Calculated properties

When scandium(III) nitride (P6_3/mmc) ((0001) plane strained biaxially by +1.5%) is calculated with GLLB-SC, the electron effective mass is 0.46 electron masses.
When Ga2SbBr (Cm) is calculated with PBE+D3(BJ), the formation energy is -0.24 eV per atom.
When Ba3HfSn2O9 (P4/mmm) is calculated with rSCAN, the electron effective mass is 0.28 electron masses.
When In6AlAs7 (Cm) (-1.6% uniaxial strain along [100]) is calculated with DFT-r2SCAN, the volume is 27.4 Å³ per atom.
When Fe2Ga3Al3 (P2/m) (+1.5% biaxial strain in the (001) plane) is calculated with PET-OMat-S (machine-learned potential), the energy relative to the unstrained cell is 4.127 meV/atom and the mean in-plane stress, positive in tension is 2.715 GPa.
When Cu2CsBr3 (Cmcm) (using the CsCu2I3 cell parameters) is calculated with AM05, the electron effective mass is 0.36 electron masses.
We ran DFT-PBE on ZnMg3O4 (Cmmm) and found that its density is 4.313 g/cm³, its mean distance to the nearest neighbour is 2.122 Å, its lattice constant a is 6.035 Å, its lattice constant b is 8.539 Å, its lattice constant c is 3.023 Å and its shortest distance from Zn to another atom is 2.161 Å.
We ran DFT-r2SCAN on half-Heusler titanium cobalt antimonide (at p = 4 GPa) and found that its electron effective mass is 1.98 electron masses.
When rocksalt titanium(III) nitride (Fm-3m) (ε_[110] = +1%, uniaxial) is calculated with MEAM (force field) (remark: without LO-TO splitting), the highest zone-center phonon is 552 cm⁻¹.
We ran DFT-PBE on hcp osmium and found that its lattice constant a is 2.754 Å, its lattice constant c is 4.347 Å, its density is 22.13 g/cm³, its mean distance to the nearest neighbour is 2.693 Å, its shortest distance from Os to its first shell of neighbours is 2.693 Å and its longest distance from Os to its first shell of neighbours is 2.754 Å. In the lab, Os (P63/mmc) shows a = 2.735, c = 4.319 Å (hcp, 298 K) and a density of 22.57 g/cm³ (hcp, 293 K).
We ran DFT-PBEsol on VHI (P63/mmc) (at 2 GPa) and found that its density of states within about 0.2 eV of the Fermi level is 1.175 states/eV per atom, its spin polarisation near the Fermi level is 100 % and its largest spin moment on one atom is 2.734 μB.
When Zn3MgO4 (Pm) (shear strain of +1.5% between the [001] and [100] directions) is calculated with DFT-PBEsol, the energy relative to the unstrained cell is 0.322 meV/atom and the shear stress is 0.573 GPa.